Q: What does RPBE//rev-vdW-DF2 give for adsorbed Ir(CH₂CHCHCH₂) on Ir(100) (remark: the same calculation in rev-vdW-DF2 missed its lab check)?
A: The formation energy relative to Ir(s), CH₄(g) and H₂(g) is 3.94 eV.

Task: estimate the BEEF-vdW on rev-vdW-DF2 geometries result for an ordered monolayer of the thiol C18H38S (R-SH → RS* + H*, R = octadecyl, H* on a surface anion) on bare α-Al₂O₃(0001) slab (1-molecule cell, 2.56 molecules/nm²) (remark: not checked against measurements).
Answer: per-molecule reaction energy ΔEr (from the uncoated surface and gaseous reactant, ΔEr < 0 favorable) -2.39 eV

Task: estimate the r2SCAN result for a Cu₃Pd(100) slab (#221) (L12 structure, 18.4 Å slab, relaxed in the 1×1 cell, cut between atomic planes 1.84 Å apart, with Cu outermost on one side and Cu and Pd on the other, on the side cut with Cu and Pd outermost, for the outermost Pd atom).
Answer: out-of-plane displacement Δz from the bulk site (positive outward) 0.03 Å, in-plane shift Δr∥ from the bulk lattice site 0.00 Å, Bader effective charge Q -0.30 e and shortest Pd-Cu interatomic distance 2.602 Å

Task: estimate the PBEsol (partly with r2SCAN force constants) + T-matrix and Boltzmann transport result for K_In in cubic InP (#216) (charge state -2, off-center K, free-carrier scattering neglected) (remark: the same calculation in r2SCAN missed its lab check on dopants that give free carriers; the defect's scattering is probably a little low).
Answer: lattice thermal conductivity at 300 K for a defect concentration of 1 × 10¹⁷ cm⁻³ 50.2 W m⁻¹ K⁻¹, phonon thermal conductivity at 300 K and a defect density of 1 × 10¹⁸ cm⁻³ 44.1 W m⁻¹ K⁻¹, lattice heat conductivity for 1 × 10¹⁹ defects per cubic centimeter at 300 K 28.1 W m⁻¹ K⁻¹, lattice heat conductivity for 1 × 10²⁰ defects per cubic centimetre at 300 K 13.0 W m⁻¹ K⁻¹ and κph (T = 300 K, n_def = 1 × 10²¹ cm⁻³) 4.89 W m⁻¹ K⁻¹

Task: estimate the r2SCAN-D4//ωB97X-D3(BJ) result for the gas-phase protolysis MnCp2 + CH3C(O)OH → Mn(CH3C(O)O)Cp + CpH (remark: the same calculation in ωB97M-V missed its lab check on transition metals' reaction enthalpies; a ground state's spin is unsure).
Answer: enthalpy change of the reaction at 298 K -33.2 kJ/mol

Q: What does PBE0-D3(BJ)/SMD//B3LYP-D4 give for the Si-O bond-breaking step in wet etching of Al silicate by aqueous H₃PO₄ (cluster model Si(OH)₃-OAl(OH)₂(H₂O)) (microsolvated by 3 extra waters, 1 mol/L etchant, associative route) (remark: this method missed its lab check; includes the metal's uptake of water; the metal may hold too few waters; forms with a further bridge, which can be much lower, were left out)?
A: The free energy of TS1 (Si–O formation with H transfer) relative to the isolated reactants at 25 °C is 24.2 kJ/mol, the Gibbs free energy of the intermediate (adduct) relative to the separated reactants at 25 °C is 22.4 kJ/mol and the ΔG_TS2 relative to the free reactants (Si-O breaking, T = 25 °C) is 39.0 kJ/mol.

Task: estimate the B3LYP-D4/C-PCM with no outer waters result for the aqueous species Hg(C₂H₈N₂)(OH)(H₂O)⁺ (distorted seesaw, singlet, ligand bound by 2 amine N; ligand, in any protonation state: ethylenediamine).
Answer: O–H distance for the bond involving the most positive hydrogen atom 0.970 Å, zero point energy EZP 393.4 kJ/mol and number of atoms coordinated to Hg 4

Q: What does r2SCAN give for an O atom (bonded to 2 Ga; to 3 Ga without the defect; 1.61 Å from the defect) at interstitial H (charge -1; as a hydroxyl; nearest metals Ga at 2.4 Å, Ga at 2.5 Å, Ga at 2.7 Å, Ga at 3.3 Å and Ga at 3.3 Å) in amorphous Ga₂O₃ (a-Ga₂O₃) (remark: not checked against measurements; a learned potential made the glass; metals trap two of the electrons; includes a lasting rearrangement of the glass; without the cell's charged background, about 0.2 eV higher per unit of positive charge; with the core hole its sign may differ)?
A: The initial-state O 1s core-level binding energy shift relative to the O average in the defect-free film is -1.07 eV and the initial-state contribution to the O 1s binding energy shift, referenced to the same atom with no defect present is -1.08 eV.

Q: What does BEEF-vdW on rev-vdW-DF2 geometries give for an ordered monolayer of the carboxylic acid C11H5F17O2 (R-COOH → RCOO* + ½ H2, R = 1H,1H,2H,2H-perfluorodecyl) on bare (110) surface of NiAl (2-molecule cell, 2.47 molecules/nm²) (remark: not checked against measurements)?
A: The per-molecule reaction energy ΔEr (from the uncoated surface and gaseous reactant, ΔEr < 0 favorable) is -2.18 eV and the bare-surface work function Φ0 is 4.88 eV.

Task: estimate the r2SCAN+rVV10 result for a shorted metal-ferroelectric-metal structure of Pca2_1 Hf₀.₅Zr₀.₅O₂(001) with Zr(0001) as top and bottom electrodes (8 cation planes thick, ordered alloy, hcp Zr strained to fit the film, abrupt single-domain model, polarization counted from cubic fluorite, polarized from bottom to top, with one O moved from the film's outermost layer into the electrode at the top interface, one per 79 Å², neutral cell, planes counted from the interface that the polarization points away from) (remark: not checked against measurements; the electrode is strained by up to 6.6%; an electrode reconstructed).
Answer: Bader charge averaged over the cations in cation plane 1 2.22 e, Bader charge averaged over the cations in cation plane 2 2.66 e, Bader charge averaged over the cations in cation plane 3 2.67 e, Bader charge averaged over the cations in cation plane 4 2.67 e, Bader charge averaged over the cations in cation plane 5 2.67 e and Bader charge averaged over the cations in cation plane 6 2.67 e

Q: What does LAK ΔSCF on r2SCAN geometries give for the O atom (of those within 4 Å) whose 1s level changes most at an O vacancy (charge +2) in In-Ga-Zn oxide (amorphous, 1:2:1 metal atomic ratio) (remark: not checked against measurements; a learned potential made the glass; without the cell's charged background, about 0.2 eV higher per unit of positive charge; some sites aren't minima in HSE06; some sites include a lasting rearrangement of the glass)?
A: The O 1s core-level shift (CLS) from the mean O 1s binding energy of the defect-free film, averaged over the 3 sites with 2 In and 1 Ga nearest neighbours is -0.19 eV, the O 1s core-level shift (CLS) from the mean O 1s binding energy of the defect-free film, averaged over the 3 sites with 1 In and 2 Ga nearest neighbours is 0.43 eV and the mean O 1s binding energy of the 4 sites bound to 1 In, 2 Ga and 1 Zn minus that of all O atoms in the defect-free film is 0.89 eV.

Q: What does HISS give for an O-vacancy defect near the HfO₂(100) (orthorhombic)/SiO₂ (amorphous) interface (0.3 Å into the orthorhombic HfO2 from interface 1, total charge +2, reaction: H in the O vacancy + H on a nearby anion → the vacancy + H2) (remark: one path at one site in one model; an end point may not be fully relaxed; more than one step, with one saddle converged; the path dips below its end; not checked against measurements)?
A: The reverse barrier is 0.50 eV.

Task: estimate the r2SCAN result for AlN:O in the held-flat layered hexagonal structure, O on 6.25% of anion sites, compensating cation vacancies on 2.08% of cation sites (clamped to the wurtzite phase's (0001) plane at +3% biaxial strain, Al47N45O3 cell) (remark: not checked against measurements).
Answer: energy relative to the wurtzite film 202.5 meV per formula unit

Q: What does r2SCAN+rVV10 give for the band of the C-C stretch of CH3 bonded to C (the lower in wavenumber of 2 such; 2 modes per cell) at the reacting site after the step Si-H* + Ir(acac)3 → Si-Ir(acac)2* + Hacac on Si(100)-(2×1), with one H on each dimer atom (1.2 nm² cell) (remark: the product may have lower forms)?
A: The intensity-weighted average harmonic wavenumber is 964 cm⁻¹ and the harmonic frequency with H replaced by D is 875 cm⁻¹.

Q: What does r2SCAN give for interstitial Pt in TiSi (Pnma) (remark: not checked against measurements; it pushes an atom of Si off its site)?
A: The dissolution energy of Pt, referenced to bulk Pt is 2.93 eV.

Q: What does ωB97M-V//ωB97X-D3(BJ) give for an intermediate of the gas-phase ligand exchange Ni(acac)2 + Al(CH3)2Cl → Ni(acac)Cl + Al(acac)(CH3)2 (triplet, with both the old and the new bonds; acac: acetylacetonate) (remark: not checked against measurements; a ground state's spin is unsure)?
A: The enthalpy at 298 K with respect to the infinitely separated reactants is -155.2 kJ/mol.

Task: estimate the rev-vdW-DF2 result for the band of the symmetric Si-Cl stretch of Cl bonded to Si (mixed with the skeletal bend at Si bonded to two Cl, O and Si; Si-Si stretch of Si bonded to three Cl and Si; the lower in wavenumber of 2 such; one mode per cell) at the reacting site after the step O-H* + Si2Cl6 → O-Si(SiCl3)Cl2* + HCl (SiCl3 = trichlorosilyl) on amorphous SiO2 with 4.1 OH per nm² (1.5 nm² cell) (remark: such values missed their lab check in r2SCAN+rVV10; one small patch, and a learned potential made the glass; the product may have lower forms; less sure, as it couples to atoms that were held).
Answer: harmonic frequency ω 368 cm⁻¹

Task: estimate the LAK ΔSCF on r2SCAN geometries result for a W atom (bonded to 1 O at 2.16 Å, 1 Si at 2.61 Å and 8 W at 2.65 to 3.25 Å; 2.0 Å from the defect's centre; in the electrode's outer plane) at an O vacancy (1.7 Å into the amorphous SiO2 from the electrode's outer plane) in a stack of W(110)/a-SiO₂/W(110) stack with 1.8 extra O atoms per nm² (remark: atoms' shifts narrowly missed their lab check; one small model of the interface; the stack has a lower, rebuilt form).
Answer: W 4f core-level shift relative to the same atom in the defect-free structure -0.28 eV

Task: estimate the LDA result for polar o-Hf₀.₂₅Zr₀.₇₅O₂ with 6.25% of the cations replaced by Ca and 3.12% of the O sites left vacant as compensation (stress-free, one Zr₂₃Hf₇Ca₂O₆₂ SQS, most favourable unconstrained ferroelectric reversal path identified in a cell of 32 f.u.) (remark: not checked against measurements).
Answer: polarization reversal barrier 27.0 meV per formula unit

Task: estimate the r2SCAN result for a Zn atom (bonded to 4 O; 3.70 Å from the defect) at an O vacancy holding two H (charge 0; as two H on metals; the missing O was bonded to 1 In, 1 Ga and 1 Zn; nearest metals Ga at 1.8 Å, Zn at 1.9 Å, In at 2.2 Å, Ga at 3.2 Å and Ga at 3.5 Å) in In-Ga-Zn oxide (amorphous, 3:2:1 metal atomic ratio) (remark: such values missed their lab check; a learned potential made the glass).
Answer: ⁶⁷Zn C_Q -19.1 MHz and ηQ 0.63

Q: What does r2SCAN+rVV10 give for Ti-doped polar orthorhombic Hf₀.₅Zr₀.₅O₂ (Pca2₁) with Ti on 12.5% of cation sites (ε = 0% (biaxial), (001) film, Hf₁₄Zr₁₄Ti₄O₆₄ SQS supercell, uniform P reversal along the tetragonal-mediated path) (remark: the tetragonal structure is distorted)?
A: The transition-state cell volume normalised by the number of cation sites is 33.08 Å^3 and the computed band-gap energy (at the transition state) is 3.48 eV.

Task: estimate the harmonic transition-state theory on r2SCAN+rVV10//rev-vdW-DF2 result for the reaction Al(Me-amd)I2* → AlI2* + Me-amd* on Al/Cu-terminated θ-CuAl2(101) (Me-amd: N,N'-dimethylacetamidinate) (remark: the same calculation in rev-vdW-DF2 missed its lab check on barriers; a lower minimum than the products' lies just after the saddle).
Answer: log10 of the backward rate constant in site⁻¹ s⁻¹ at 300 °C and unit coverages 13.1

Q: What does rev-vdW-DF2 give for the reaction SiHOC(CH3)(CHC(CH3)(O))* → acac* + SiH* on Co/Si-terminated CoSi2(110) (acac: acetylacetonate) (remark: this method missed its lab check; the surface itself rearranges; only an estimate, as no saddle converged)?
A: The forward activation barrier from the adsorbed reactant is 0.39 eV.

Q: What does r2SCAN give for near-interface H interstitial in Al₂O₃/Si(001) (0.0 Å into the amorphous Al2O3 from interface 2, the lower (001) face of Si against Al2O3, bonded to 1 Si at charge +1, bonded to 1 Si at charge -1) (remark: one site in one model; one charge is only metastable; its rebonding leaves an atom further out short of a bond; the same calculation in HSE06 missed its lab check)?
A: The thermodynamic charge-state transition energy (0/-1) from the top of the silicon valence band is -0.75 eV.